DFT results

tetragonal Hf2Zn(1 0 0) surface (space group I4/mmm, no. 139), 11.2 Å film | OFR2 | theoretical band gap 0.0 eV
monoclinic Ca4IrRh2PtSi4 (space group Pm, no. 6) | r2SCAN meta-GGA | theoretical band gap 0.0 eV
tetragonal Zr2Ni2Li (space group P4/mbm, no. 127) | HSE03 | theoretical band gap 0.0 eV
monoclinic FeCo3Ni2(1 0 0) surface (space group C2/m, no. 12), 10.4 Å film | HSE12s | theoretical band gap 0.0 eV
GaBNP (space group C2/m) | HSE06+D3 | theoretical band gap 2.1 eV
orthorhombic Cu2AsSe2S (space group Cmc21, no. 36) | HSE06 hybrid DFT | theoretical band gap 0.0 eV
AgAl3 (space group Pmmn) | DFT-LDA | theoretical band gap 0.0 eV
orthorhombic IrRh (space group Pmmn, no. 59) | HSE06 hybrid DFT | theoretical band gap 0.0 eV
rhombohedral NbMo6 (space group R-3, no. 148) | r2SCAN meta-GGA | theoretical band gap 0.0 eV
monoclinic Cs2KRbTe6 (space group Cm, no. 8) | r2SCANh | theoretical band gap 1.3 eV
CdGeTeO6 (space group P312), (11-20) surface, 7.6 Å film | HSE06 hybrid DFT | theoretical band gap 2.6 eV
orthorhombic MgNi2Pd2Ag4 (space group Immm, no. 71) | r2SCAN meta-GGA | theoretical band gap 0.0 eV
Ga6AlInAs6Sb2 (space group Pm) | HSE06 hybrid DFT | theoretical band gap 0.6 eV
Na3LiC2O6 (space group P-6m2) | GW (G₀W₀@HSE06) | theoretical band gap 6.4 eV
tetragonal NbRh4Al5 (space group P4/mmm, no. 123) | HSE06 hybrid DFT | theoretical band gap 0.0 eV
monoclinic MgCu2SiSe3Te(0 1 0) surface (space group Cm, no. 8), 8.2 Å film | HISS | theoretical band gap 2.9 eV
Zn5S4Te (space group I-4), (100) surface, 13.0 Å film | PBEsol+D3 | theoretical band gap 1.6 eV
ZrIrAs (space group P-62m), (10-10) surface, 17.0 Å film | HSE06 hybrid DFT | theoretical band gap 0.0 eV
Sb7As (space group Fmm2) | DFT-LDA | theoretical band gap 0.0 eV
tetragonal MgSc2Mn(1 1 0) surface (space group P4/mmm, no. 123), 6.7 Å film | HSE06 hybrid DFT | theoretical band gap 0.0 eV
FeIrB, slab cut parallel to the (100) plane, about 8 Å thick (on the ordered crystal's own axes), with Mn for the outermost Fe | r2SCAN meta-GGA | theoretical band gap 0.0 eV
rhombohedral LaPdGaAl(11-20) surface (space group R3m, no. 160), 6.4 Å film | r2SCAN meta-GGA | theoretical band gap 0.0 eV
monoclinic OsSbTe(0 0 1) surface (space group P21/c, no. 14), 9.2 Å film | HSE03 | theoretical band gap 0.0 eV
tetragonal V5W3Pd4 (space group I4mm, no. 107) | HSE06 hybrid DFT | theoretical band gap 0.0 eV
monoclinic NbTiS2Se2 (space group C2/m, no. 12) | HSE06 hybrid DFT | theoretical band gap 0.0 eV
monoclinic MgSbSe2I(0 1 0) surface (space group C2/m, no. 12), 4.0 Å film | HSE06 hybrid DFT | theoretical band gap 2.9 eV
MgIr2Sn2, slab cut parallel to the (10-10) plane, about 12 Å thick (on the ordered crystal's own axes), with Co for the outermost Ir | HSE06 hybrid DFT | theoretical band gap 0.0 eV
RbLiWO4 (space group I-4), (100) surface, 14.4 Å film | DFT (PBEsol) | theoretical band gap 4.4 eV
monoclinic Y2CrMoCSi2(0 1 0) surface (space group Cm, no. 8), 3.7 Å film | HSE06 hybrid DFT (remark: doubtful) | theoretical band gap 0.2 eV
RbLiZnO2 (space group C2/m), (110) surface, 12.7 Å film | r2SCAN+D3(BJ) | theoretical band gap 2.2 eV
monoclinic Hf2RuAu6(1 0 0) surface (space group C2/m, no. 12), 12.0 Å film | HLE17 | theoretical band gap 0.0 eV
VNiSi (space group Pnma), (010) surface, 5.3 Å film | PBEsol+DMFT | theoretical band gap 0.0 eV